DFT results

The reaction Hf(NMe2)4 → HfC8H24N4(H)* (in which the surface's O-H bond parts, with what it took from the surface in brackets; Hf(NMe2)4 = tetrakis(dimethylamido)hafnium) at a full inhibitor layer of butylamine (bound by BuNH2 + OH* → C4H10N* + H2O; 4.2 per nm²), less one molecule per cell, on amorphous HfO2 with 6.7 OH per nm² (1.19 nm² cell) was studied in rev-vdW-DF2//r2SCAN+rVV10 (remark: not checked against measurements; one patch of a glass that a learned potential made; the top may be a constrained point on the way into the layer), where its transition-state energy (relative to the separated reactants) equals 0.17 eV and its shift of the transition-state energy by the inhibitor (inhibited less uninhibited surface, each at its best site) equals 2.05 eV.
Within LAK ΔSCF on r2SCAN geometries, a Ga atom (neighbours O at 1.81, 1.84, 1.86 and 1.89 Å; nearest metal Zn at 3.12 Å) in InGaZnO4 (amorphous, low density, 5.53 g/cm³) (sample 8, generated by quenching, no defect introduced) (remark: not checked against measurements; a learned potential made the glass) is found to have a core-level Ga 2p binding-energy shift (relative to its element's mean in the defect-free film) of 0.30 eV.
Within transition-state theory on r2SCAN+rVV10, the reaction O-[C8H11O2Si]* + HfCl4 → O-HfCl3* + [C8H11O2Si]Cl at a full inhibitor layer of trimethoxy(phenyl)silane (bound by SiPh(OMe)3 + H* → SiC8H11O2* + CH4O; 2.1 per nm²) on OH-terminated amorphous SiO2 (4.1 OH nm⁻²) (in-plane cell area 1.45 nm², pressure of the gas 10 Pa) (remark: not checked against measurements; one patch of a glass that a learned potential made; the slab has a lower form; with estimated vibrations) is found to have a log10 of the prefactor of the reaction from the adsorbed state in s⁻¹ (250 °C) of 13.1 and a log10 of the rate constant of the reaction from the adsorbed state in s⁻¹ (250 °C) of -11.7.
Within rev-vdW-DF2, RuI adsorbed on the Ru (0001) facet (remark: a pose with a barely broken bond is lower; some starts fell apart, so it may be short-lived) is found to have a shortest bond from adsorbate Ru to surface Ru of 2.35 Å, a shortest bond from adsorbate I to surface Ru of 2.73 Å and a Ru-I bond length within the adsorbate of 2.77 Å.
an O vacancy near the interface of amorphous HfO2 on amorphous In2O3 (2.0 Å into the amorphous HfO2 from interface 1, total charge 0, reaction: the O vacancy + H2 → 2 H on its cations) was studied in HISS (remark: one path at one site in one model; the H2 is bound to the site; more than one step, with one saddle converged; not checked against measurements), where its reverse barrier equals 1.47 eV.
Within r2SCAN on r2SCAN+rVV10 geometries, a surface Y atom (bonded to 5 O, and to O of the adsorbate; 1.3 Å below the adsorbate-free surface's top heavy atom; one of 2 alike) beside the adsorbed product of the step O-H* + MoO2Cl2 → O-MoO2Cl* + HCl on hydroxyl-terminated bixbyite Y2O3(111) with 3.1 bridging OH groups per square nanometer (adsorbed at an areal density of 0.52/nm²) (remark: the product may have lower forms) is found to have a Bader charge of Y (ground state) of 2.22 e and a Bader charge of Y (with the core hole, counting its charge) of 2.55 e.
Within r2SCAN+rVV10, MoF6 adsorbed on clean Cu(100) (1.01 nm² supercell) is found to have a change in the cell's dipole moment on adsorption (positive if its positive end points outward) of -0.68 e Å, a change in work function on adsorption of 1.16 eV, a zero-point correction to the adsorption energy of -0.04 eV and a harmonic entropy of adsorption (250 °C, 1 bar) of -138 J/(mol K).
H_i defect in amorphous In-Zn oxide, cation ratio In:Zn = 5:1 (structure 5, 174 atoms per cell, EF = EC, μ = ½E(H2)) was studied in DD-PBE0 (remark: a learned potential made the glass; the activation energy is too high, to judge by measurements), where its lowest formation energy plus long-range migration barrier (charge +1) equals 0.04 eV.